Calculated properties

compound & symmetry & case & method & strain energy [meV/atom] & average in-plane normal stress (+ tensile, − compressive) [GPa] \\
\hline
Pd$_{3}$Cr & I4/mmm, #139 & ε$_{biax}$ = -2.4% in the (001) plane, all other strains zero & SevenNet-l3i5 (machine-learned potential) & 18.07 & -8.673 \\